Relaxed structures from a DFT study of Sn on Ga's site at the As core of the 30° Shockley partial in GaAs (F-43m)

They can include metastable forms and reference structures, such as a clean host or a free molecule. Learned potentials proposed many of the starting structures, and made any amorphous part.

The defect in the dipole's cell (As288Ga287Sn, charge -3), relaxed in r2SCAN:
576
Lattice="21.4436 -19.6645 0.9696 20.3312 19.6645 -0.8532 0 0 16.0337" pbc="T T T"
As 12.49 9.389 -0.387
Ga 28.73 10.243 -0.261
As 17.178 6.107 -0.211
As 24.151 6.125 -0.154
Ga 19.497 6.927 -0.165
Ga 26.457 6.946 -0.198
As 19.485 9.384 -0.168
As 26.431 9.394 -0.192
Ga 14.823 10.201 -0.249
Ga 21.802 10.206 -0.151
As 14.854 12.666 -0.212
As 21.812 12.66 -0.106
Ga 17.186 13.48 -0.128
Ga 24.126 13.489 -0.12
As 17.248 15.936 -0.036
As 24.157 15.939 -0.034
Ga 19.579 16.772 0.002
Ga 26.861 -2.855 0.223
Ga 12.981 -2.868 0.307
As 31.645 -3.583 0.387
Ga 10.737 -6.258 0.529
Ga 31.626 -6.067 0.481
As 8.401 -6.995 0.637
As 10.753 -3.864 0.581
Ga 6.132 -2.873 0.785
Ga 34.002 -2.808 0.863
As 6.145 -0.414 1.004
Ga 3.909 0.424 1.028
As 41.193 -0.429 1.127
Ga 38.916 0.407 1.177
As 4.212 2.878 1.216
As 34.164 -0.365 1.289
Ga 6.589 3.66 1.273
As 6.637 6.131 1.358
Ga 34.489 3.749 1.519
Ga 8.989 6.91 1.499
As 11.389 2.746 1.597
As 34.529 6.189 1.558
Ga 11.327 10.244 1.59
As 32.188 3 1.682
Ga 13.697 3.626 1.73
As 13.673 6.1 1.681
Ga 29.909 7.006 1.686
As 29.896 9.44 1.718
As 20.673 6.117 1.848
As 27.622 6.139 1.798
Ga 15.997 6.922 1.777
As 15.995 9.386 1.769
As 22.96 9.386 1.85
Ga 18.319 10.203 1.833
Ga 25.27 10.205 1.822
As 30.046 -0.403 1.95
Ga 11.716 0.287 1.941
As 18.418 2.845 1.87
As 25.379 2.859 1.902
Ga 20.726 3.662 1.896
Ga 27.676 3.685 1.85
Ga 22.984 6.934 1.85
As 25.266 12.649 1.866
As 18.34 12.661 1.879
Ga 20.662 13.484 1.908
As 16.28 -0.434 2.042
As 23.223 -0.419 2.031
Ga 18.562 0.392 2.021
Ga 25.519 0.407 1.997
As 20.708 15.939 1.998
Ga 23.027 16.777 1.991
As 18.723 -16.793 2.219
Ga 21.037 -15.961 2.187
Ga 21.106 -6.14 2.249
As 21.05 -3.689 2.176
Ga 16.407 -2.879 2.203
Ga 23.356 -2.87 2.177
As 9.483 -0.661 2.185
As 21.108 -13.505 2.256
Ga 16.503 -12.672 2.321
Ga 23.43 -12.685 2.262
As 16.509 -10.225 2.344
As 23.454 -10.227 2.284
Ga 18.817 -9.408 2.293
Ga 25.779 -9.412 2.322
As 18.798 -6.958 2.272
As 25.771 -6.954 2.293
As 14.132 -3.733 2.292
As 28.054 -3.675 2.27
Ga 30.374 -2.818 2.312
As 30.45 -10.268 2.449
Ga 14.17 -6.169 2.355
Ga 28.096 -6.132 2.36
Ga 32.171 0.659 2.38
Ga 11.888 -9.444 2.489
As 11.879 -7.017 2.529
As 32.794 -6.938 2.52
Ga 9.568 -3.022 2.57
Ga 7.24 -6.196 2.662
As 7.25 -3.769 2.739
Ga 35.136 -6.155 2.751
As 35.191 -3.696 2.846
Ga 37.548 -2.895 2.949
As 2.787 -0.423 3.019
Ga 7.459 0.381 2.978
Ga 0.521 0.416 3.061
As 37.783 -0.441 3.168
Ga 35.504 0.363 3.26
As 7.77 2.83 3.284
As 35.613 2.852 3.473
Ga 10.163 3.571 3.531
As 10.155 6.067 3.537
Ga 33.381 7.002 3.584
As 12.493 9.399 3.623
Ga 31.083 3.855 3.698
As 31.051 6.269 3.695
Ga 12.483 6.916 3.658
Ga 28.742 10.235 3.747
As 14.919 2.831 3.784
As 28.841 2.868 3.842
As 17.184 6.116 3.799
Ga 19.503 6.932 3.845
Ga 26.462 6.955 3.809
As 19.489 9.388 3.84
As 26.436 9.403 3.816
Ga 14.824 10.212 3.76
As 14.849 12.678 3.8
As 21.91 2.852 3.912
Ga 17.232 3.656 3.854
Ga 24.211 3.672 3.899
As 24.157 6.126 3.853
Ga 21.806 10.21 3.858
As 21.819 12.664 3.901
Ga 17.182 13.484 3.886
Ga 24.135 13.491 3.887
As 12.816 -0.468 4.017
As 19.762 -0.422 4.029
As 26.633 -0.417 4.042
Ga 15.093 0.377 4.025
Ga 22.052 0.4 4.02
Ga 28.916 0.387 3.973
As 17.238 15.94 3.987
As 24.174 15.943 3.966
Ga 19.57 16.773 4.019
As 22.175 -16.785 4.184
Ga 17.576 -15.969 4.242
Ga 24.512 -15.957 4.193
As 17.584 -3.697 4.207
As 24.537 -3.69 4.204
Ga 19.877 -2.872 4.169
Ga 26.851 -2.861 4.238
As 17.643 -13.512 4.307
As 24.584 -13.498 4.267
Ga 19.954 -12.688 4.269
Ga 26.923 -12.691 4.32
As 19.973 -10.233 4.292
As 26.952 -10.224 4.337
Ga 22.288 -9.413 4.285
As 15.337 -6.975 4.348
As 22.274 -6.959 4.261
Ga 17.635 -6.145 4.277
Ga 24.591 -6.143 4.281
Ga 12.952 -2.908 4.28
Ga 15.355 -9.415 4.362
Ga 29.289 -9.411 4.429
As 29.3 -6.933 4.388
As 31.66 -3.582 4.391
As 13.05 -10.23 4.475
Ga 10.713 -6.178 4.543
Ga 31.631 -6.068 4.485
As 8.403 -6.992 4.645
As 10.682 -3.747 4.587
Ga 6.162 -2.896 4.778
Ga 34.04 -2.847 4.856
As 6.278 -0.437 4.946
Ga 32.253 0.654 4.864
Ga 4.012 0.416 4.999
As 41.147 -0.427 5.167
Ga 38.864 0.409 5.226
As 4.233 2.878 5.215
As 34.371 -0.433 5.287
Ga 6.596 3.678 5.276
As 6.64 6.145 5.359
Ga 34.509 3.753 5.496
Ga 8.988 6.928 5.509
As 11.384 2.796 5.601
As 32.225 2.977 5.646
As 34.538 6.191 5.561
Ga 11.328 10.252 5.6
Ga 13.71 3.636 5.749
As 13.678 6.109 5.693
Ga 29.906 7.02 5.727
As 29.896 9.453 5.744
Ga 27.669 3.693 5.829
As 27.619 6.147 5.807
Ga 16.003 6.929 5.787
As 16 9.392 5.776
Ga 18.325 10.206 5.841
Ga 25.28 10.218 5.832
As 30.24 -0.347 5.944
Ga 11.531 0.337 5.918
As 18.432 2.851 5.881
As 25.375 2.861 5.91
Ga 20.739 3.668 5.906
As 20.681 6.123 5.856
Ga 22.992 6.942 5.857
As 22.968 9.394 5.858
As 18.349 12.663 5.885
As 25.281 12.666 5.876
Ga 20.671 13.488 5.915
As 16.308 -0.427 6.033
As 23.206 -0.422 6.047
Ga 18.59 0.398 6.012
Ga 25.488 0.407 6.031
As 20.727 15.942 6.001
Ga 23.05 16.782 5.994
As 18.712 -16.792 6.233
Ga 21.031 -15.961 6.199
As 21.051 -3.691 6.186
Ga 16.407 -2.878 6.198
Ga 23.356 -2.872 6.187
As 21.104 -13.504 6.267
Ga 16.51 -12.673 6.327
Ga 23.427 -12.681 6.272
As 23.455 -10.223 6.292
Ga 18.82 -9.41 6.302
Ga 25.781 -9.405 6.328
As 18.8 -6.961 6.281
As 25.779 -6.945 6.3
Ga 21.107 -6.142 6.258
As 14.122 -3.717 6.286
As 28.077 -3.654 6.273
Ga 30.402 -2.781 6.31
As 16.515 -10.23 6.353
Ga 14.169 -6.158 6.353
Ga 28.106 -6.116 6.363
As 30.449 -10.255 6.458
Ga 11.884 -9.42 6.493
As 11.871 -6.986 6.525
As 32.791 -6.933 6.531
Ga 9.557 -2.865 6.617
Ga 7.258 -6.169 6.672
Ga 35.132 -6.151 6.771
As 7.272 -3.735 6.754
As 35.176 -3.691 6.881
Ga 7.491 0.391 6.936
Ga 37.528 -2.882 6.969
As 2.855 -0.417 6.993
Ga 0.577 0.414 7.043
As 9.67 -0.526 7.153
As 37.697 -0.422 7.221
Ga 35.407 0.443 7.346
As 7.756 2.848 7.285
As 35.597 2.9 7.492
Ga 10.146 3.594 7.537
As 10.151 6.086 7.544
Ga 33.377 6.995 7.587
As 12.495 9.405 7.631
Ga 31.083 3.736 7.683
As 31.071 6.186 7.693
Ga 12.483 6.925 7.667
As 14.935 2.834 7.794
As 28.811 2.89 7.841
As 17.192 6.125 7.808
Ga 26.461 6.955 7.82
As 19.495 9.396 7.85
As 26.438 9.407 7.826
Ga 14.829 10.211 7.768
Ga 28.736 10.26 7.758
As 14.858 12.674 7.806
As 12.894 -0.457 7.901
Ga 28.998 0.446 7.909
As 21.916 2.854 7.924
Ga 17.243 3.666 7.864
Ga 24.217 3.679 7.909
As 24.156 6.132 7.863
Ga 19.51 6.939 7.853
Ga 21.813 10.216 7.867
As 21.826 12.671 7.911
Ga 17.191 13.485 7.89
Ga 24.142 13.501 7.896
As 19.763 -0.422 8.033
As 26.701 -0.406 8.022
Ga 15.151 0.38 8.029
Ga 22.047 0.401 8.033
As 17.254 15.94 7.982
As 24.184 15.953 7.979
Ga 19.588 16.773 8.02
As 22.187 -16.786 8.185
Ga 24.521 -15.96 8.193
As 17.578 -3.696 8.208
As 24.546 -3.683 8.211
Ga 19.874 -2.873 8.174
Ga 26.862 -2.854 8.24
Ga 17.578 -15.962 8.258
As 17.643 -13.506 8.32
As 24.588 -13.5 8.27
Ga 19.955 -12.686 8.281
Ga 26.922 -12.685 8.323
As 19.976 -10.231 8.302
As 26.951 -10.219 8.343
Ga 22.292 -9.41 8.295
As 15.333 -6.979 8.346
As 22.279 -6.955 8.27
Ga 17.631 -6.145 8.282
Ga 24.597 -6.138 8.289
Ga 12.956 -2.889 8.288
Ga 15.351 -9.421 8.365
Ga 29.284 -9.396 8.433
As 29.295 -6.923 8.396
As 31.645 -3.58 8.403
As 13.04 -10.227 8.478
Ga 31.626 -6.063 8.496
Ga 10.729 -6.173 8.562
As 10.691 -3.752 8.587
As 8.41 -6.972 8.657
Ga 6.168 -2.863 8.789
Ga 34.001 -2.807 8.88
As 6.281 -0.401 8.934
Ga 4.01 0.419 9.02
As 41.204 -0.428 9.151
Ga 38.924 0.409 9.199
As 4.227 2.883 9.225
As 34.159 -0.365 9.307
Ga 6.585 3.692 9.276
As 6.636 6.158 9.365
Ga 34.489 3.749 9.535
Ga 8.978 6.959 9.505
As 11.38 2.809 9.589
As 34.531 6.188 9.571
Ga 11.331 10.257 9.608
As 32.188 2.999 9.699
Ga 13.708 3.64 9.748
As 13.68 6.112 9.699
Ga 29.911 7.014 9.703
As 29.898 9.45 9.736
Ga 11.591 0.336 9.771
As 27.624 6.145 9.815
Ga 16.005 6.932 9.796
As 16 9.395 9.786
Ga 25.284 10.226 9.84
As 18.436 2.853 9.89
As 25.381 2.862 9.919
Ga 20.74 3.673 9.915
Ga 27.677 3.689 9.868
As 20.683 6.127 9.866
Ga 22.994 6.947 9.868
As 22.972 9.4 9.867
Ga 18.326 10.21 9.85
As 18.348 12.668 9.895
As 25.288 12.675 9.885
Ga 20.671 13.491 9.924
As 16.341 -0.427 10.042
As 23.224 -0.417 10.048
As 30.043 -0.403 9.967
Ga 18.611 0.399 10.022
Ga 25.52 0.408 10.015
As 20.726 15.946 10.013
Ga 23.051 16.784 10.007
As 18.727 -16.792 10.237
Ga 21.042 -15.962 10.204
As 21.051 -3.687 10.192
Ga 16.412 -2.879 10.207
Ga 23.358 -2.869 10.193
As 21.11 -13.506 10.274
Ga 16.504 -12.671 10.339
Ga 23.433 -12.686 10.279
As 23.455 -10.228 10.302
Ga 18.819 -9.408 10.309
Ga 25.78 -9.412 10.34
As 18.8 -6.958 10.287
As 25.772 -6.954 10.311
Ga 21.107 -6.139 10.265
As 14.13 -3.731 10.283
As 28.054 -3.674 10.288
Ga 30.374 -2.817 10.329
As 16.511 -10.225 10.361
Ga 14.176 -6.166 10.355
Ga 28.096 -6.131 10.378
Ga 32.168 0.659 10.398
As 30.446 -10.232 10.46
Ga 11.882 -9.413 10.504
As 11.872 -6.976 10.548
As 32.796 -6.929 10.537
Ga 7.265 -6.155 10.682
Ga 9.597 -2.896 10.652
Ga 35.138 -6.15 10.768
As 7.287 -3.716 10.761
As 35.193 -3.692 10.862
Ga 7.468 0.424 10.948
Ga 37.55 -2.893 10.965
As 9.683 -0.486 10.991
As 2.857 -0.416 11.018
Ga 0.57 0.413 11.066
As 37.781 -0.44 11.183
Ga 35.503 0.364 11.275
As 7.75 2.872 11.287
As 35.615 2.852 11.488
Ga 10.13 3.652 11.509
As 10.143 6.124 11.529
Ga 33.381 7.003 11.592
As 12.496 9.407 11.64
Ga 31.083 3.856 11.713
As 31.052 6.269 11.71
Ga 12.485 6.926 11.674
As 12.982 -0.496 11.77
As 14.932 2.834 11.795
As 17.189 6.123 11.817
Ga 26.465 6.961 11.826
As 26.441 9.411 11.834
Ga 14.826 10.217 11.778
Ga 28.746 10.25 11.764
As 14.851 12.682 11.816
As 21.913 2.855 11.932
As 28.84 2.868 11.859
Ga 17.241 3.666 11.871
Ga 24.213 3.676 11.917
As 24.16 6.131 11.87
Ga 19.507 6.938 11.862
As 19.493 9.394 11.857
Ga 21.81 10.215 11.875
As 21.825 12.67 11.919
Ga 17.185 13.486 11.902
Ga 24.142 13.499 11.905
Ga 15.188 0.389 12.033
Ga 22.054 0.402 12.041
Ga 28.913 0.387 11.991
As 17.242 15.943 12.001
As 24.186 15.952 11.989
Ga 19.575 16.774 12.031
As 19.765 -0.418 12.053
As 26.63 -0.417 12.062
As 22.186 -16.786 12.199
Ga 24.522 -15.961 12.208
As 17.583 -3.694 12.217
As 24.535 -3.69 12.223
Ga 19.877 -2.869 12.183
Ga 17.578 -15.968 12.259
As 17.644 -13.51 12.325
As 24.59 -13.501 12.283
Ga 19.956 -12.687 12.286
Ga 26.927 -12.69 12.34
As 19.973 -10.231 12.31
Ga 22.289 -9.412 12.302
As 22.273 -6.958 12.279
Ga 17.635 -6.142 12.291
Ga 24.591 -6.143 12.3
Ga 12.982 -2.897 12.29
Ga 26.85 -2.862 12.257
As 26.954 -10.223 12.357
Ga 15.355 -9.408 12.376
As 15.335 -6.966 12.359
As 29.3 -6.93 12.409
As 31.66 -3.581 12.409
As 13.052 -10.229 12.476
Ga 29.289 -9.407 12.453
Ga 31.631 -6.066 12.504
Ga 10.721 -6.145 12.585
As 8.411 -6.973 12.667
As 10.691 -3.707 12.662
Ga 6.175 -2.874 12.802
Ga 34.04 -2.846 12.873
Ga 32.251 0.654 12.881
As 6.325 -0.415 12.969
Ga 4.043 0.414 13.035
As 41.162 -0.425 13.164
Ga 38.874 0.409 13.232
As 4.233 2.878 13.237
As 34.369 -0.432 13.302
Ga 6.592 3.676 13.304
Sn 11.034 0.144 13.408
As 6.642 6.142 13.382
As 11.329 2.834 13.528
Ga 34.509 3.754 13.51
Ga 8.991 6.919 13.537
As 34.538 6.192 13.572
Ga 11.328 10.249 13.619
As 32.225 2.978 13.661
As 13.665 6.084 13.705
Ga 29.905 7.017 13.742
Ga 13.693 3.599 13.757
Ga 27.668 3.691 13.845
As 27.618 6.145 13.823
Ga 15.99 6.918 13.803
As 15.994 9.384 13.791
As 29.897 9.45 13.757
Ga 25.276 10.214 13.85
As 18.427 2.848 13.9
As 25.374 2.86 13.928
Ga 20.734 3.666 13.925
As 20.678 6.121 13.873
Ga 22.989 6.939 13.874
As 22.965 9.392 13.875
Ga 18.32 10.201 13.858
As 18.345 12.659 13.901
As 25.275 12.661 13.896
Ga 20.667 13.485 13.93
As 30.239 -0.348 13.961
Ga 18.584 0.396 14.041
As 20.72 15.94 14.016
Ga 23.041 16.779 14.012
As 16.306 -0.428 14.075
As 23.198 -0.422 14.071
Ga 25.483 0.406 14.051
As 18.716 -16.791 14.248
Ga 21.036 -15.962 14.214
As 21.045 -3.689 14.204
Ga 16.409 -2.879 14.211
Ga 23.351 -2.872 14.205
As 21.107 -13.505 14.283
Ga 16.509 -12.668 14.343
Ga 23.431 -12.683 14.288
As 23.456 -10.224 14.309
Ga 18.818 -9.406 14.319
Ga 25.783 -9.408 14.35
As 18.796 -6.956 14.298
As 25.78 -6.947 14.319
Ga 21.103 -6.14 14.275
As 14.127 -3.707 14.314
As 28.076 -3.656 14.293
Ga 30.401 -2.781 14.328
As 16.512 -10.223 14.369
Ga 14.175 -6.147 14.371
Ga 28.107 -6.118 14.385
As 30.45 -10.261 14.481
Ga 11.891 -9.442 14.498
As 11.889 -7.016 14.529
As 32.791 -6.935 14.549
Ga 7.25 -6.172 14.693
Ga 35.132 -6.152 14.787
As 7.258 -3.738 14.786
Ga 9.549 -2.883 14.762
As 35.176 -3.691 14.897
Ga 37.528 -2.882 14.983
As 2.838 -0.42 15.002
Ga 0.564 0.415 15.049
Ga 7.394 0.327 15.083
As 37.701 -0.421 15.228
As 7.731 2.801 15.309
Ga 35.409 0.444 15.359
As 35.597 2.902 15.508
Ga 10.134 3.513 15.55
As 9.59 -0.543 15.566
As 10.152 6.03 15.564
Ga 33.379 6.987 15.602
Ga 31.083 3.735 15.699
As 31.071 6.184 15.708
Ga 12.474 6.903 15.681
As 14.904 2.792 15.808
As 12.785 -0.487 15.93
Ga 28.998 0.445 15.926
As 21.91 2.851 15.942
As 28.811 2.889 15.857
Ga 17.21 3.644 15.875
Ga 24.211 3.674 15.927
As 26.7 -0.406 16.039
As 19.743 -0.422 16.069
Ga 15.049 0.315 16.051
Ga 22.031 0.398 16.059
As 22.185 -16.786 16.204
Ga 24.519 -15.959 16.215
As 17.572 -3.693 16.231
As 24.544 -3.683 16.228
Ga 19.868 -2.873 16.195
Ga 17.578 -15.962 16.272
As 17.642 -13.505 16.335
As 24.589 -13.5 16.289
Ga 19.954 -12.685 16.296
Ga 26.927 -12.695 16.349
As 19.974 -10.229 16.318
Ga 22.29 -9.41 16.311
As 22.277 -6.955 16.286
Ga 17.629 -6.141 16.303
Ga 24.595 -6.138 16.306
As 26.954 -10.227 16.365
Ga 15.348 -9.415 16.384
As 15.329 -6.971 16.37
As 29.297 -6.933 16.417
As 13.043 -10.239 16.491
Ga 29.288 -9.41 16.459
